Calculations on MnCoNi6 (P4/mmm) with r²SCAN (remark: doubtful: it includes the strain energy of another functional's geometry) yield a formation enthalpy of -0.10 eV atom⁻¹. Calculations on In8AsP3Sb4 (P3m1) with GGA-PBE yield a formation enthalpy of -0.12 eV atom⁻¹.